DFT results

- ScAlN2 (space group P3m1): GW (G0W0 from PBE) theoretical direct band gap 4.513 eV